DFT results

| Crystal | Space group | Case | measured | Theory | Result |
|---|---|---|---|---|---|
| ScHf2N3(10-12) slab | P-3m1 | - | - | r2SCAN | work function Φ 1.9 eV |
| corundum-type Mg4Ta2O9 | P-3c1 | - | - | a calculation of effective masses (r2SCAN on HSE06's structure, without spin-orbit coupling) | m*e along the lightest axis 1.05 m₀; heaviest principal electron mass 1.73 m₀; electron effective mass for density of states calculations 1.35 m₀; energy separation to the next conduction band at the CBM 0.64 eV; smallest vertical gap to the next band up among states near the conduction band edge 0.22 eV; energy of the lowest opposite-spin conduction state above the conduction band minimum 0.00 eV |
| MnTaO4 | I41md | - | - | HSE06 | E_form -2.5 eV per atom |
| CrP3O9 | Cc | - | - | r2SCAN+U+rVV10 | E_form -2.4 eV per atom |
| Be16OSe8S7 | I-42m | - | - | r2SCANh | E_form -1.1 eV per atom |
| wurtzite-derived Zn2PN3(100) slab | - | - | - | RPBE | ΔE_H (RPBE) 0.62 eV |
| Y4As3 | I-43d | - | - | revTPSS | E_form -1.4 eV per atom |
| Mn2CoGe5 | P-4n2 | - | - | r2SCAN | shear modulus G 59 GPa; E 146 GPa |
| Mg7NiO8 | P4/mmm | neutral V(Ni) center, in the nickel-rich limit | - | r2SCAN+U | defect formation enthalpy ΔHf 3.9 eV |
| Fe5Pd7(112) slab | P4/mmm | - | - | PBEsol | surface energy σ 2.0 J/m2 |
| kawazulite (Bi2Te2Se) | - | - | band gap 0.3 eV | HSE06 | calculated direct band gap 0.50 eV; calculated Eg (with SOC) 0.33 eV |
| CsMn(SCN)3 | P21/c | (010) surface | - | the study of adsorption in HSE06+D4 (starting from r2SCAN+rVV10's structures) | CO adsorption energy (HSE06+D4) -0.15 eV |
| Sc5VRu6 | Cmmm | (001) surface | - | r2SCAN | surface energy σ 2.2 J/m2 |
| MoSeS | P-3m1 | Nb on Mo's site | - | the study of a defect in HSE06 (with r2SCAN+rVV10's lattice and size correction) | defect acceptor ionization energy EA − EV calculated with HSE06 0.25 eV; HSE06 trap depth of the deepest defect level, relative to the nearest band edge 0.25 eV |
| LuCu2Ga | P63/mmc | (0001) surface | - | r2SCAN | surface energy σ 1.5 J/m2 |
| RbBiO2 | C2/c | - | - | r2SCAN | volumetric mass density 6.34 g/cm³; energy relative to competing phases -27 meV/atom; E_coh per atom 3.64 eV per atom |
| LiTaTeO6 | R3 | - | - | HSE06 | calculated direct band gap 4.61 eV |
| Y2Rh2Al | Immm | - | - | r2SCAN | spin polarization of the current (negative for minority spin) 0.00 %; ωp,min over all directions 2.47 eV; ωp (maximum over directions) 5.05 eV; ρ0λ 18.8 10⁻¹⁶ Ω m²; ρ × λ (best axis) 11.3 10⁻¹⁶ Ω m²; resistivity–mean free path product along the least favorable axis 32.8 10⁻¹⁶ Ω m² |
| V2IrB2(110) slab | Pnnm | - | - | r2SCAN | work function Φ 4.4 eV |
| Cu2FeGeSe4(001) slab | I-42m | - | - | r2SCAN | ionization potential (IP) 5.2 eV |
| Ba3YO4 | C2/m | - | - | r2SCAN | net spin moment 0.0 μB/atom |
| KCuSe | P63/mmc | - | - | HSE06 | calculated direct band gap 1.42 eV |
| Gd2Ti2O7 (gadolinium titanate) | Fd-3m | - | - | r2SCAN | equilibrium crystal shape (ECS) elongation 1; equilibrium crystal shape (ECS) flatness 1; weighted surface energy γ̄ (Wulff shape) 1.244 J/m2; formation energy of a 5 nm nanoparticle -3.470 eV per atom; degree of sphericity of the equilibrium crystal habit 0.93 |
| LaTmO3 | Pnma | O vacancy | - | the study of a defect (r2SCAN, against HSE06's band edges) | E_form (mid-gap Fermi level, growth conditions favoring the defect) -0.20 eV |
| Cu2TiSe3 | C2/m | - | - | HSE06 with spin-orbit coupling | offset of the lowest direct bandgap above the fundamental bandgap (HSE06 hybrid functional with spin–orbit interaction) 0.20 eV; HSE06 band gap reduction due to spin-orbit coupling 0.04 eV |
| LiSiF5 | P-1 | - | - | r2SCAN+rVV10 | compression modulus 50 GPa |
| Y3CdN(112) slab | Imma | - | - | r2SCAN | surface energy σ 1.4 J/m2 |
| Ruddlesden–Popper Ba3Sn2O7 | - | - | - | r2SCAN+rVV10 | volumetric mass density 6.89 g/cm³; energy relative to competing phases -1 meV/atom; E_coh per atom 5.44 eV per atom |
| Zr3B4(001) slab | Immm | - | - | BEEF-vdW, on RPBE's structures | BEEF-vdW adsorption energy of CO -3.21 eV |
| InAl2P3(010) slab | Cc | - | - | band alignment in G0W0 (on r2SCAN's bands) | G0W0 ionization potential 6.48 eV; E_vac − E_CBM (G0W0, most stable face) 3.90 eV |
| BaRh2Bi2 | P21/m | - | - | r2SCAN+rVV10 | shear modulus G 25 GPa; E 67 GPa |
| HoICl2 | C2/m | - | - | r2SCAN+D4 | volume 35 Å³ per atom |